YbCN3H3 (P63/m) / PBE / magnetic moment: 0.00 μB/atom
Cs3NaPb8O18 (P63/mmc) / r2SCAN+rVV10 / magnetic moment: 0.00 μB/atom
BeMn2Si2O7 (P21) / r2SCAN+U+rVV10 / magnetic moment: 0.00 μB/atom
Mn3Cr2O8 (C2/m) / r2SCAN / magnetic moment: 0.85 μB/atom
Ba2RhIrN2 (P4/mmm) / r2SCAN / magnetic moment: 0.00 μB/atom
Sc3Bi (Pm-3m) / r2SCAN / magnetic moment: 0.86 μB/atom
LiHfCo2H6 (Fm-3m) / r2SCAN / magnetic moment: 0.00 μB/atom
CdIBr (R-3) / PBE / magnetic moment: 0.00 μB/atom
YMn3O6 (Pmc21) / r2SCAN / magnetic moment: 0.20 μB/atom
Cs3LaBr6 (C2/c) / r2SCAN+rVV10 / magnetic moment: 0.00 μB/atom
CoP4O11 (P21/c) / r2SCAN+U (remark: the magnetic order is undecided) / magnetic moment: 0.19 μB/atom
LiZnAuS2 (Pccm) / r2SCAN+rVV10 / magnetic moment: 0.00 μB/atom
Sc2NiC2 (P4/mbm) / r2SCAN / magnetic moment: 0.00 μB/atom
Li2Ni6B (P4/mmm) / r2SCAN / magnetic moment: 0.25 μB/atom
KSb(BF4)F3 (Pmn21) / PBE / magnetic moment: 0.00 μB/atom
BaAg2ZrSe4 (I222) / r2SCAN / magnetic moment: 0.00 μB/atom